Relaxed structures from a DFT study of interstitial F near the interface of amorphous HfO2 on amorphous InGaZn4O7

They can include metastable forms and reference structures, such as a clean host or a free molecule. Learned potentials proposed many of the starting structures, and made any amorphous part.

A periodic cell (FGa11Hf40In11O157Zn44, charge -1), relaxed in r2SCAN:
264
Lattice="11 0 0 0 11 0 0 0 26.5684" pbc="T T T"
O 4.39 8.615 0.148
O 10.948 7.11 0.552
O 2.95 6.477 0.672
In 1.456 2.502 0.857
O 6.783 8.962 0.899
O 9.719 9.49 0.862
Zn 7.345 7.099 1.104
Zn 0.165 10.768 1.055
O 6.176 5.543 1.322
Zn 5.904 1.785 1.418
O 1.282 4.471 1.483
Zn 2.86 8.362 1.456
O 1.858 9.954 1.533
O 5.167 10.971 1.522
In 7.994 10.508 1.575
O 10.856 1.56 2.034
Zn 4.428 6.017 1.971
Zn 3.329 0.057 2.164
Zn 10.171 7.923 2.172
O 7.802 1.433 2.32
O 2.623 1.855 2.486
Zn 5.544 9.134 2.485
O 5.402 3.229 2.58
O 8.901 4.118 2.681
Zn 6.924 4.358 2.7
Ga 9.3 2.353 2.784
O 8.429 7.251 2.776
O 4.248 7.8 2.883
Zn 1.476 5.174 3.224
O 3.458 5.418 3.616
O 0.121 6.512 3.649
O 7.053 9.948 3.568
Zn 0.989 1.839 3.728
In 3.741 3.21 3.743
O 10.263 9.178 3.903
O 3.996 10.589 4.017
In 9.048 5.71 4.12
Zn 5.802 0.231 4.376
O 1.724 3.527 4.449
Zn 8.216 8.691 4.449
O 9.966 1.878 4.523
O 7.093 4.88 4.624
Ga 3.631 7.047 4.609
O 2.2 8.356 4.579
Zn 10.149 10.938 4.731
Ga 0.409 7.962 4.763
O 5.039 2.058 5.032
O 1.272 0.296 5.105
Ga 2.747 10.035 5.175
Zn 6.377 3.358 5.481
O 8.28 7.201 5.663
O 5.061 7.381 5.719
Zn 1.054 4.696 5.929
O 10.054 4.965 5.856
Zn 9.571 3.073 6.113
Zn 6.535 6.14 6.104
O 8.907 10.389 6.113
O 2.389 6.099 6.268
O 6.028 10.842 6.374
O 0.094 7.945 6.568
Ga 1.184 1.357 6.655
O 7.78 2.421 6.731
Zn 4.687 1.291 6.764
Zn 5.377 8.984 6.758
Ga 7.702 0.501 6.948
O 0.469 3.008 6.932
O 5.352 4.501 6.872
O 3.321 9.501 6.884
In 9.47 6.589 7.323
O 2.861 1.135 7.394
Zn 10.222 9.578 7.39
Zn 3.719 5.306 7.484
Zn 1.997 7.667 7.553
O 0.084 0.333 7.721
O 7.628 5.54 7.956
In 6.586 3.661 8.419
O 6.358 8.351 8.359
O 5.248 2.014 8.488
Ga 2.686 10.469 8.467
Zn 0.646 3.881 8.741
O 10.702 5.576 8.703
O 7.715 0.275 8.759
O 3.501 6.913 8.845
O 9.413 8.396 8.756
O 1.451 9.117 8.801
O 2.616 4.151 8.874
Zn 3.34 2.369 9.206
Ga 0.25 0.939 9.47
Zn 4.649 8.367 9.479
In 6.747 6.471 9.608
O 4.211 10.261 9.594
Zn 5.757 0.569 9.654
O 2.06 0.784 9.828
O 10.69 2.606 9.845
In 7.724 9.35 9.825
O 5.356 4.9 10.009
In 10.974 8.957 10.324
Zn 8.299 1.373 10.437
O 7.388 3.131 10.387
In 3.292 5.516 10.445
Ga 10.307 5.939 10.44
O 10.109 10.878 10.392
O 8.451 6.141 10.856
O 6.068 7.999 10.873
O 4.123 2.1 11.019
O 0.587 7.116 11.021
O 6.928 10.997 11.108
Zn 5.611 3.381 11.377
O 8.959 8.852 11.522
In 3.323 10.997 11.537
Zn 8.438 4.288 11.628
O 10.433 4.574 11.672
Zn 10.796 2.657 11.845
O 1.59 9.771 11.889
O 2.29 4.596 12.06
O 3.733 6.887 12.084
Zn 2.08 7.934 12.17
O 9.109 1.606 12.299
Zn 9.404 10.63 12.257
Zn 2.787 2.686 12.377
Zn 8.322 7.349 12.566
Ga 5.174 7.953 12.607
O 4.708 9.737 12.563
O 1.111 1.744 12.901
Zn 6.353 10.816 12.952
Zn 0.482 5.424 13.14
O 5.155 4.035 13.157
O 3.776 0.944 13.443
O 6.562 7.027 13.437
O 8.127 4.125 13.519
Zn 3.499 5.147 13.579
Zn 1.05 10.825 13.655
O 6.571 1.641 13.786
O 1.38 7.124 13.764
Ga 8.316 2.325 13.868
O 9.605 6.589 13.871
O 10.2 9.963 13.886
Zn 6.501 5.078 14.047
O 10.668 3.841 14.3
Zn 10.719 8.111 14.33
O 7.125 9.604 14.276
O 2.962 3.224 14.374
Zn 4.088 10.254 14.61
Hf 4.829 2.252 14.661
O 4.496 8.202 14.719
Hf 1.139 2.663 14.945
O 2.203 9.715 14.858
O 9.274 1.484 15.191
Hf 8.705 10.37 15.349
Hf 9.468 5.216 15.41
O 3.227 5.789 15.403
Hf 2.529 7.694 15.429
O 0.954 0.828 15.535
Hf 6.517 7.827 15.528
O 7.353 5.905 15.635
F 0.468 5.574 15.751
O 4.736 0.712 16.02
O 5.145 3.786 16.015
O 8.467 8.375 16.075
O 8.253 3.762 16.232
O 0.593 8.138 16.162
O 7.472 0.489 16.528
O 10.139 10.118 16.695
O 1.845 3.268 16.781
Hf 1.245 10.274 16.826
O 5.429 6.585 17.019
O 5.855 9.116 16.992
Hf 3.38 4.622 17.063
Hf 8.706 2.053 17.222
O 2.871 8.768 17.193
O 9.611 6.12 17.305
Hf 6.622 4.741 17.366
Hf 10.024 8.086 17.463
Hf 5.816 0.08 17.65
O 10.267 3.569 18.043
O 1.883 0.69 18.057
Hf 4.46 7.937 18.166
O 7.241 2.884 18.331
O 2.967 6.212 18.269
O 10.124 1.104 18.355
Hf 0.895 2.324 18.508
O 4.866 4.258 18.462
O 0.253 9.425 18.67
O 7.578 5.784 18.873
O 8.676 8.669 18.917
O 7.496 0.305 18.989
O 4.717 9.878 18.967
O 5.079 1.488 19.203
O 2.305 3.792 19.218
Hf 9.519 5.107 19.204
O 0.341 6.899 19.383
Hf 9.355 10.601 19.56
O 5.59 7.426 19.829
Hf 4.182 3.232 20.062
Hf 1.855 5.68 20.057
Hf 7.201 1.978 20.309
Hf 7.62 7.638 20.275
O 8.636 3.609 20.391
Hf 1.049 8.751 20.363
O 0.63 1.996 20.528
O 2.764 7.57 20.601
O 2.386 10.306 20.55
Hf 4.343 10.964 20.555
O 10.937 4.672 20.73
O 8.968 1.098 20.872
O 8.999 6.413 20.936
O 5.886 3.405 21.104
O 10.873 10.338 21.064
O 3.324 1.666 21.181
O 3.578 5.008 21.179
O 8.337 9.507 21.297
O 6.157 0.504 21.426
Hf 10.009 2.718 21.569
Hf 4.664 7.374 21.664
Hf 1.578 0.701 21.83
O 4.698 9.437 21.897
O 10.944 7.994 22.082
O 6.695 7.961 22.15
O 1.403 5.95 22.313
Hf 10.234 5.88 22.451
O 7.837 2.518 22.685
O 5.717 5.871 22.654
Hf 6.593 10.018 22.699
Hf 9.857 9.864 22.833
O 10.839 1.146 22.953
O 1.744 3.283 22.986
Hf 6.532 4.057 22.965
O 1.676 9.72 23.009
Hf 2.972 4.705 23.135
O 10.297 3.927 23.2
O 8.265 5.477 23.423
O 3.55 7.27 23.369
Hf 1.522 7.718 23.47
O 4.62 3.477 23.637
O 8.264 10.876 23.575
O 2.349 1.006 23.787
O 8.81 8.264 23.792
Hf 7.096 7.06 24.09
O 5.71 0.593 24.242
Hf 0.541 2.469 24.485
O 10.954 6.707 24.485
O 6.037 8.878 24.501
Hf 7.748 1.509 24.652
O 10.786 9.646 24.715
Hf 4.051 1.884 24.854
Zn 9.132 4.141 24.889
O 2.465 5.663 24.879
O 7.174 3.582 24.976
Hf 1.835 10.43 24.995
O 9.537 2.092 25.107
O 5.587 6.113 25.267
O 2.142 8.411 25.297
Hf 3.901 7.163 25.48
O 2.387 2.897 25.611
Hf 9.841 8.084 25.633
O 10.976 4.103 25.743
O 3.652 0.019 25.769
O 8.186 6.972 25.907
O 0.805 0.864 26.056
Hf 5.553 10.181 26.052
O 7.27 0.396 26.326
Zn 5.901 4.398 26.268
O 5.1 2.603 26.382
Hf 1.087 5.634 26.408

A periodic cell (FGa11Hf40In11O157Zn44, charge -1), relaxed in r2SCAN:
264
Lattice="11 0 0 0 11 0 0 0 26.5684" pbc="T T T"
O 4.387 8.62 0.165
O 10.961 7.124 0.569
O 2.942 6.489 0.684
In 1.463 2.522 0.839
O 6.779 8.968 0.919
O 9.718 9.501 0.887
Zn 0.159 10.786 1.05
Zn 7.346 7.105 1.112
O 6.174 5.549 1.33
Zn 5.908 1.793 1.424
O 1.288 4.482 1.475
Zn 2.849 8.369 1.465
O 1.852 9.964 1.528
O 5.171 10.979 1.539
In 7.991 10.514 1.589
O 10.857 1.578 2.03
Zn 4.427 6.028 1.976
Zn 3.326 0.065 2.152
Zn 10.164 7.934 2.18
O 7.802 1.442 2.326
O 2.624 1.867 2.471
Zn 5.538 9.139 2.499
O 5.413 3.23 2.6
O 8.904 4.129 2.687
Zn 6.928 4.369 2.701
Ga 9.301 2.364 2.781
O 8.425 7.26 2.79
O 4.24 7.806 2.895
Zn 1.472 5.181 3.216
O 3.453 5.42 3.615
O 7.044 9.958 3.583
Zn 0.987 1.843 3.713
In 3.734 3.216 3.735
O 0.115 6.509 3.663
O 10.254 9.181 3.919
O 3.98 10.596 4.016
In 9.044 5.719 4.129
Zn 5.784 0.24 4.375
O 1.716 3.529 4.444
O 9.958 1.884 4.523
Zn 8.207 8.699 4.46
O 7.093 4.89 4.628
Ga 3.615 7.048 4.613
O 2.185 8.361 4.574
Zn 10.136 10.947 4.73
Ga 0.399 7.962 4.772
O 5.021 2.062 5.036
O 1.263 0.307 5.095
Ga 2.73 10.039 5.167
Zn 6.361 3.365 5.462
O 8.274 7.209 5.676
O 5.042 7.385 5.729
Zn 1.043 4.7 5.915
O 10.043 4.973 5.873
Zn 9.556 3.078 6.107
Zn 6.528 6.152 6.101
O 8.889 10.396 6.111
O 2.376 6.109 6.25
O 6.002 10.847 6.38
Ga 1.173 1.366 6.643
O 0.087 7.947 6.58
O 7.763 2.428 6.725
Zn 4.669 1.302 6.769
Zn 5.353 8.99 6.763
Ga 7.681 0.508 6.94
O 0.454 3.012 6.927
O 5.343 4.509 6.857
O 3.281 9.502 6.884
In 9.459 6.592 7.34
O 2.843 1.143 7.401
Zn 10.198 9.579 7.386
Zn 3.713 5.32 7.456
Zn 1.99 7.69 7.543
O 0.075 0.33 7.705
O 7.612 5.552 7.964
In 6.577 3.671 8.402
O 6.337 8.362 8.363
O 5.231 2.03 8.493
Ga 2.652 10.473 8.469
Zn 0.631 3.901 8.722
O 10.669 5.581 8.746
O 7.695 0.285 8.751
O 2.598 4.162 8.844
O 3.489 6.933 8.816
O 9.393 8.404 8.761
O 1.43 9.115 8.828
Zn 3.308 2.376 9.197
Ga 0.218 0.944 9.447
Zn 4.633 8.379 9.492
Zn 5.725 0.567 9.642
In 6.723 6.477 9.614
O 4.181 10.27 9.585
O 2.022 0.788 9.829
O 10.672 2.62 9.824
In 7.699 9.362 9.819
O 5.326 4.908 9.983
In 10.941 8.962 10.335
Zn 8.261 1.382 10.422
O 7.374 3.152 10.383
In 3.269 5.537 10.4
O 10.082 10.896 10.388
Ga 10.265 5.93 10.485
O 8.414 6.136 10.883
O 6.055 8.007 10.882
O 4.069 2.098 11.013
O 6.901 0.011 11.096
O 0.536 7.12 11.071
Zn 5.578 3.358 11.319
In 3.287 0.002 11.533
O 8.93 8.877 11.52
Zn 8.382 4.298 11.672
O 10.394 4.565 11.739
Zn 10.763 2.645 11.793
O 1.542 9.799 11.929
O 2.278 4.605 12.015
O 3.688 6.932 12.036
Zn 2.038 7.964 12.21
O 9.064 1.634 12.287
Zn 9.383 10.655 12.254
Zn 2.749 2.685 12.394
O 4.686 9.764 12.525
Zn 8.237 7.398 12.563
Ga 5.126 7.977 12.623
Zn 6.329 10.801 12.939
O 1.022 1.851 12.981
O 5.16 3.994 13.09
Zn 0.555 5.434 13.081
O 6.495 7.011 13.436
O 3.686 0.955 13.454
Zn 3.551 5.175 13.456
O 8.143 4.131 13.587
Zn 1.04 10.891 13.717
O 6.524 1.622 13.775
O 1.348 7.097 13.799
Ga 8.247 2.302 13.864
O 9.522 6.677 13.868
O 10.178 10.029 13.892
Zn 6.403 5.055 14.087
Zn 10.688 8.162 14.274
O 7.129 9.604 14.257
O 2.959 3.27 14.366
O 10.928 4.275 14.645
Zn 4.044 10.285 14.632
Hf 4.798 2.269 14.672
O 4.494 8.299 14.706
O 2.175 9.724 14.901
Hf 1.171 2.738 15.02
O 9.29 1.557 15.177
O 3.564 5.878 15.21
Hf 9.279 5.292 15.36
Hf 8.687 10.386 15.362
Hf 2.503 7.647 15.465
Hf 6.456 7.867 15.525
O 0.952 0.887 15.591
O 7.27 5.933 15.636
O 5.202 3.818 15.943
O 4.721 0.735 16.024
O 0.522 8.216 16.082
O 8.435 8.398 16.085
O 8.221 3.796 16.257
O 7.467 0.545 16.503
F 1.65 6.021 16.606
O 10.099 10.162 16.731
O 1.97 3.308 16.815
Hf 1.239 10.285 16.838
Hf 3.382 4.84 16.99
O 5.38 6.597 17.043
O 5.865 9.149 16.999
O 9.792 6.104 17.129
Hf 8.725 2.081 17.222
O 2.855 8.722 17.214
Hf 6.597 4.724 17.384
Hf 10.017 8.104 17.427
Hf 5.816 0.106 17.654
O 10.303 3.584 18.038
O 1.896 0.695 18.08
Hf 4.465 7.947 18.22
O 7.235 2.877 18.328
O 10.138 1.134 18.361
O 4.832 4.227 18.399
Hf 0.934 2.345 18.525
O 3.179 6.257 18.552
O 0.285 9.4 18.643
O 7.684 5.806 18.762
O 8.714 8.678 18.927
O 7.502 0.304 18.972
O 4.709 9.905 18.971
O 5.093 1.499 19.215
Hf 9.577 5.122 19.191
O 2.264 3.808 19.322
O 0.337 6.856 19.394
Hf 9.368 10.624 19.543
O 5.642 7.458 19.869
Hf 4.177 3.254 20.04
Hf 1.877 5.689 20.134
Hf 7.199 1.985 20.3
Hf 7.659 7.699 20.322
O 8.649 3.621 20.359
Hf 1.041 8.763 20.374
O 0.61 1.991 20.531
O 2.384 10.317 20.572
Hf 4.345 10.978 20.57
O 10.911 4.672 20.776
O 2.709 7.599 20.789
O 8.963 1.106 20.862
O 8.975 6.404 20.954
O 5.893 3.422 21.091
O 10.863 10.336 21.053
O 3.326 1.683 21.166
O 3.613 5.008 21.242
O 8.342 9.518 21.302
O 6.163 0.518 21.433
Hf 9.995 2.734 21.571
Hf 4.688 7.369 21.696
Hf 1.579 0.728 21.833
O 4.706 9.447 21.909
O 10.948 7.973 22.078
O 6.708 7.987 22.195
O 1.406 5.9 22.356
Hf 10.223 5.883 22.472
O 7.862 2.535 22.68
O 5.769 5.881 22.677
Hf 6.591 10.039 22.721
Hf 9.888 9.874 22.854
O 10.835 1.131 22.966
O 1.73 3.219 22.951
Hf 6.532 4.053 22.964
O 1.604 9.725 23.015
O 10.302 3.916 23.223
Hf 2.951 4.644 23.162
O 3.598 7.283 23.407
Hf 1.568 7.707 23.433
O 8.294 5.481 23.461
O 4.632 3.46 23.637
O 8.278 10.883 23.578
O 2.384 0.975 23.783
O 8.843 8.263 23.799
Hf 7.115 7.069 24.11
O 5.72 0.592 24.246
Hf 0.525 2.467 24.487
O 10.993 6.728 24.497
O 6.06 8.89 24.53
Hf 7.755 1.508 24.661
O 10.764 9.699 24.766
Hf 4.059 1.869 24.861
Zn 9.13 4.145 24.903
O 2.49 5.652 24.89
O 7.17 3.575 24.978
Hf 1.829 10.426 24.997
O 9.536 2.094 25.133
O 5.605 6.124 25.289
O 2.147 8.411 25.276
Hf 3.912 7.161 25.496
O 2.39 2.909 25.575
Hf 9.865 8.097 25.641
O 3.655 0.02 25.787
O 10.982 4.108 25.752
O 8.204 6.994 25.928
O 0.819 0.883 26.062
Hf 5.556 10.18 26.071
O 7.271 0.403 26.336
Zn 5.9 4.399 26.271
O 5.091 2.608 26.396
Hf 1.09 5.652 26.399

A periodic cell (FGa11Hf40In11O157Zn44, net moment 1 μB), relaxed in r2SCAN:
264
Lattice="11 0 0 0 11 0 0 0 26.5684" pbc="T T T"
O 4.405 8.598 0.121
O 2.96 6.465 0.649
O 10.962 7.113 0.557
In 1.492 2.525 0.828
O 6.775 8.955 0.918
O 9.721 9.49 0.887
Zn 0.146 10.794 1.042
Zn 7.343 7.097 1.105
O 6.178 5.537 1.31
Zn 5.905 1.777 1.429
Zn 2.87 8.36 1.435
O 1.876 9.965 1.393
O 1.305 4.48 1.468
O 5.176 10.963 1.517
In 7.987 10.499 1.589
O 10.868 1.578 2.01
Zn 4.432 6.009 1.966
Zn 3.326 0.051 2.123
Zn 10.171 7.924 2.18
O 7.807 1.436 2.296
O 2.634 1.851 2.455
Zn 5.533 9.133 2.503
O 5.408 3.223 2.584
O 8.901 4.121 2.655
Zn 6.926 4.352 2.689
Ga 9.304 2.357 2.756
O 8.426 7.251 2.774
O 4.229 7.795 2.867
Zn 1.478 5.174 3.214
O 3.461 5.404 3.595
O 0.117 6.506 3.649
O 7.038 9.954 3.58
Zn 0.989 1.833 3.697
In 3.74 3.2 3.732
O 10.257 9.17 3.91
O 3.973 10.583 3.992
In 9.045 5.702 4.1
Zn 5.77 0.215 4.395
O 1.721 3.513 4.425
Zn 8.204 8.688 4.439
O 9.953 1.874 4.499
O 2.187 8.361 4.549
O 7.093 4.874 4.614
Ga 3.603 7.032 4.6
Zn 10.135 10.941 4.707
Ga 0.407 7.954 4.767
O 5.03 2.052 5.034
O 1.263 0.296 5.073
Ga 2.732 10.033 5.16
Zn 6.376 3.351 5.468
O 8.272 7.198 5.652
O 5.037 7.373 5.708
O 10.043 4.948 5.838
Zn 1.04 4.679 5.892
Zn 9.553 3.055 6.091
Zn 6.521 6.139 6.075
O 8.885 10.395 6.091
O 2.369 6.097 6.191
O 5.981 10.827 6.397
Ga 1.188 1.341 6.628
O 0.102 7.951 6.578
O 7.761 2.411 6.726
Zn 4.68 1.319 6.78
Zn 5.306 8.95 6.814
Ga 7.667 0.492 6.921
O 0.455 2.983 6.906
O 5.35 4.483 6.864
O 3.255 9.484 6.886
In 9.461 6.57 7.286
O 2.857 1.124 7.38
Zn 3.719 5.334 7.401
Zn 10.17 9.567 7.353
Zn 2.017 7.696 7.531
O 0.126 0.271 7.7
O 7.621 5.54 7.951
In 6.569 3.672 8.43
O 6.28 8.359 8.407
O 5.222 2.023 8.534
Ga 2.669 10.474 8.482
O 7.696 0.259 8.733
Zn 0.651 3.882 8.691
O 10.71 5.581 8.66
O 3.532 6.908 8.706
O 9.389 8.386 8.747
O 2.602 4.172 8.858
O 1.497 9.083 8.906
Zn 3.319 2.395 9.211
Ga 0.238 0.933 9.428
Zn 5.774 0.502 9.58
In 6.727 6.518 9.572
O 4.19 10.277 9.627
Zn 4.574 8.344 9.668
O 2.047 0.834 9.807
O 10.649 2.605 9.771
In 7.722 9.351 9.844
O 5.377 4.931 10.038
In 10.916 8.952 10.292
Zn 8.278 1.353 10.4
O 7.361 3.123 10.409
In 3.331 5.581 10.354
Ga 10.253 5.942 10.367
O 10.088 10.899 10.367
O 8.435 6.133 10.829
O 6.251 8.068 10.927
O 0.537 7.103 11.048
O 3.999 2.217 11.092
O 6.927 10.998 11.088
Zn 5.567 3.386 11.403
In 3.341 0.112 11.541
O 3.775 7.379 11.515
O 9.022 8.866 11.528
Zn 8.447 4.292 11.575
O 10.468 4.592 11.637
Zn 10.726 2.661 11.729
O 1.543 10.003 11.953
O 2.464 4.8 12.091
Zn 2.141 8.205 12.053
O 9.081 1.584 12.259
Zn 9.494 10.633 12.283
Zn 2.648 2.786 12.424
Zn 8.338 7.359 12.54
Ga 5.202 8.037 12.581
O 4.732 9.844 12.599
Zn 0.738 5.739 12.689
Zn 6.427 10.794 12.944
O 0.93 1.979 13.02
O 5.164 4.088 13.215
O 6.565 7.042 13.411
O 3.578 0.981 13.511
O 8.239 4.072 13.498
O 6.389 1.683 13.594
O 1.54 7.317 13.635
Ga 8.14 2.235 13.749
Zn 1.069 10.923 13.742
Zn 3.486 5.059 13.793
O 9.583 6.576 13.86
O 10.222 9.915 13.924
Zn 6.554 5.108 13.981
Zn 10.764 8.037 14.298
O 7.144 9.611 14.343
O 2.913 3.264 14.396
F 0.455 4.78 14.411
O 4.516 8.166 14.593
Zn 4.086 10.295 14.566
Hf 4.738 2.295 14.658
O 2.205 9.794 14.959
O 8.855 1.232 15.081
Hf 1.03 2.737 15.063
Hf 9.3 5.083 15.31
Hf 2.581 7.747 15.375
Hf 8.787 10.202 15.426
O 3.081 5.798 15.524
Hf 6.529 7.823 15.525
O 0.906 0.881 15.605
O 7.324 5.905 15.601
O 10.215 3.253 15.726
O 4.857 0.702 15.96
O 7.869 3.702 16.107
O 5.004 3.778 16.086
O 0.646 7.763 16.093
O 8.445 8.272 16.183
O 10.324 9.864 16.643
O 7.718 0.372 16.927
O 1.855 3.315 16.851
Hf 1.34 10.289 16.903
O 5.388 6.57 16.995
O 5.82 9.108 16.975
Hf 8.912 2.224 17.065
O 9.757 5.896 17.083
Hf 3.375 4.648 17.186
O 2.896 8.755 17.172
Hf 6.591 4.734 17.374
Hf 10.174 7.89 17.475
Hf 5.776 0.051 17.659
O 2.003 0.707 18.09
O 10.227 0.977 18.209
Hf 4.458 7.912 18.182
O 7.399 2.853 18.344
O 10.221 3.481 18.309
O 3.009 6.254 18.415
Hf 0.923 2.303 18.54
O 4.913 4.277 18.539
O 0.458 9.281 18.651
O 7.666 5.855 18.762
O 8.852 8.638 18.926
O 4.649 9.898 18.948
O 7.404 0.096 19.048
O 5.114 1.51 19.191
O 2.317 3.822 19.247
Hf 9.539 5.134 19.245
O 0.199 6.68 19.206
Hf 9.423 10.597 19.509
O 5.623 7.46 19.83
Hf 4.191 3.255 20.117
Hf 1.803 5.669 20.128
Hf 7.218 2.046 20.258
Hf 7.675 7.705 20.272
Hf 1.128 8.851 20.444
O 0.639 2.009 20.529
O 8.568 3.733 20.535
O 2.41 10.371 20.622
Hf 4.383 10.991 20.566
O 8.995 1.181 20.697
O 2.708 7.563 20.709
O 10.917 4.675 20.816
O 8.969 6.437 20.98
O 10.857 10.371 21.03
O 5.903 3.395 21.131
O 3.374 1.687 21.205
O 3.57 4.984 21.233
O 8.363 9.534 21.277
O 6.216 0.512 21.378
Hf 9.994 2.763 21.578
Hf 4.714 7.36 21.683
Hf 1.597 0.79 21.883
O 4.732 9.449 21.878
O 10.983 7.954 22.039
O 6.726 7.983 22.154
O 1.411 5.89 22.349
Hf 10.197 5.895 22.514
O 5.785 5.872 22.637
O 7.882 2.49 22.706
Hf 6.633 10.034 22.682
O 1.715 3.153 22.901
Hf 9.926 9.842 22.855
O 10.82 1.147 22.952
Hf 6.579 4.048 22.979
O 1.553 9.714 23.006
O 10.304 3.922 23.249
Hf 2.922 4.595 23.159
O 3.608 7.315 23.379
Hf 1.572 7.68 23.446
O 8.287 5.459 23.476
O 4.636 3.468 23.629
O 8.313 10.854 23.566
O 2.392 0.95 23.804
O 8.888 8.216 23.755
Hf 7.122 7.073 24.089
O 5.741 0.599 24.215
Hf 0.511 2.458 24.503
O 10.987 6.716 24.489
O 6.103 8.895 24.495
Hf 7.774 1.479 24.653
O 2.47 5.666 24.843
O 10.76 9.699 24.783
Hf 4.085 1.862 24.852
Zn 9.134 4.124 24.94
O 7.182 3.55 24.988
Hf 1.84 10.411 25.032
O 9.548 2.077 25.157
O 5.617 6.104 25.25
O 2.147 8.392 25.275
O 2.397 2.928 25.536
Hf 3.925 7.139 25.47
Hf 9.865 8.093 25.65
O 3.682 0.011 25.77
O 10.988 4.102 25.76
O 8.194 7.013 25.911
O 0.833 0.892 26.055
Hf 5.574 10.164 26.055
O 7.287 0.367 26.317
Zn 5.908 4.385 26.267
O 5.093 2.595 26.392
Hf 1.103 5.648 26.398
